Simulation summary

| Formula | Space group | Case | Theory | Result |
|---|---|---|---|---|
| ordered Ba0.5Ca0.5O | R-3m | - | r²SCAN, of the electrons alone, at long wavelengths | birefringence 0.001; real part of the refractive index 1.959 |
| Sc2Pt2SnSb (scandium platinum tin antimonide) | P-4m2 | (201)-oriented surface | DFT (r2SCAN) | surface energy per unit area 1.5 J/m² |
| Ta3WNi2N (tantalum tungsten nickel nitride) | Fd-3m | - | DFT-PBEsol | net magnetic moment μ 0.0 μ_B/atom |
| ZnAl2GeSb4 | I-42m | - | r²SCAN+rVV10 | net magnetic moment μ 0.0 μ_B/atom |
| Ni-In compound NiIn3 | Cm | - | DFT (r2SCAN) | E_form -0.1 eV/atom |
| MnHfO3 | R3c | - | r²SCAN+U | E_form -3.1 eV/atom |
| Na-La-Lu compound NaLa2Lu3 | P-6m2 | - | DFT (r2SCAN) | atomic volume 33 A^3/atom |
| Pb2ThO4 (lead thorium oxide) | I4/mmm | element: O, temperature: 1200, vacancies: 2 | PET-MAD corrected by r²SCAN+U, by classical dynamics | base-10 logarithm of the oxygen tracer diffusivity D* (or its upper bound) at 1200 K and 2% vacancies on the O sublattice, by MD using a DFT-corrected machine-learning potential -6.20 cm²/s; log σ_ion (or upper bound) for O at T = 1200 K and 2% O-site vacancy concentration -0.62 log₁₀ of S/cm |
| AgNb3Se6 (silver niobium selenide) | Cmc21 | - | DFT (r2SCAN) | calculated Eg 0.0 eV |
| W3TeSe5 | Cm | - | r²SCAN+rVV10 | E_form -0.5 eV/atom |
| Mo2AlB2 (molybdenum aluminum boride) | P4/mbm | (221)-oriented surface | DFT (r2SCAN) | surface energy per unit area 2.9 J/m² |
| Nb4O5N3 | Cm | - | DFT (r2SCAN) | net magnetic moment μ 0.0 μ_B/atom |